DFT results

We ran optB88-vdW//rev-vdW-DF2 on the reaction Ni(Me-amd)* → Ni(CH3NC(CH2)NCH3)* + H* on Si-terminated NiSi2(111) (Me-amd: N,N'-dimethylacetamidinate) (remark: this method puts whole depositions too far uphill) and found that its reaction energy relative to isolated adsorbed species, without coadsorbate interactions is 0.92 eV. When initially bare Al(100), after adsorbing 0.8 Cl per nm² (1.27 nm² cell) is calculated with r²SCAN+rVV10, the mean atoms-in-molecules (AIM) charge by Bader partitioning for added Cl with Al coordination number 2 is -0.92 e and the mean bonded Cl-Al interatomic distance, added Cl attached to 2 Al is 2.383 Å. When the aqueous conversion of [Ce(NH3)(OH)(H2O)6]²⁺ (square antiprismatic, doublet) to [Ce(NH3)(OH)(H2O)4]²⁺ (octahedral, doublet) (balanced by liquid water) is calculated with ωB97M-V/SMD//B3LYP-D4 with 12 explicit outer waters and a learned potential's vibrations (remark: not checked against measurements; unsure by about 10 kJ/mol), the ΔG⦵ at 25 °C is 30.0 kJ/mol. When aqueous-phase [RuF6(H2O)] (pentagonal bipyramidal, triplet) is calculated with ωB97M-V/SMD//B3LYP-D4 with no outer waters, the IAO charge on Ru is 2.26 e, the average IAO charge per F ligand is -0.44 e, the q_IAO(H2O ligand) is 0.35 e, the highest IAO charge on any H atom is 0.470 e and the Nα − Nβ on Ru is 1.51. When an In atom (bonded to 5 O; 3.44 Å from the defect) at an O vacancy holding one H (charge +1; as H on metal; the missing O was bonded to 1 In, 1 Ga and 1 Zn; nearest metals Ga at 2.0 Å, Zn at 2.0 Å, In at 2.5 Å, Zn at 3.2 Å and In at 3.4 Å) in non-crystalline InGaZnO4 is calculated with r2SCAN (remark: not checked against measurements; a learned potential made the glass; without the cell's charged background, about 0.2 eV higher per unit of positive charge; with the core hole its sign may differ), the initial-state ΔBE(In 1s) vs. the In mean in the defect-free film is 0.03 eV and the change in the atom's initial-state In 1s binding energy on introducing the defect is 0.13 eV. When loss of one H atom from adsorbed CH3OH to the surface, forming CH3O* and H*, on Si-terminated NbSi2(10-12) is calculated with optB88-vdW//rev-vdW-DF2 (remark: not checked against measurements), the reaction energy relative to isolated adsorbed species, without coadsorbate interactions is -1.32 eV. We ran r²SCAN+rVV10 on the reaction H2 → H* + H* on wz-CoO(0001) with 5.7 bridging OH nm⁻², as a model of the native oxide on cobalt (1.40 nm² surface unit cell) and found that its length of the H-O bond created by the reaction, measured in the product is 0.99 Å and its length of the H-Co bond created by the reaction, measured in the product is 1.62 Å. When C_i at the 30° C-core Shockley partial in the basal plane of SiC (P6_3mc) (4H polytype, Burgers vector 1/3⟨1-100⟩, line along ⟨11-20⟩, glide plane (0001), core structure: glide set, with its core atoms paired along the line, one defect per 12.3 Å of line) is calculated with HSE06 on r²SCAN geometries (remark: the same calculation in r2SCAN missed its lab check in Si; the core shifts or is rebuilt, so it depends on the defects' spacing), the defect–dislocation interaction energy, attraction counted as positive, Fermi energy 0.46 eV above the valence band edge is 4.10 eV and the defect–dislocation interaction energy, attraction counted as positive, Fermi energy 2.39 eV above the valence band edge is 4.82 eV.